Computed values

Crystal  Space group  Theory  Calculated band-gap energy [eV]
Mg4LaCePtCu  Amm2  PBEsol+SOC  0.00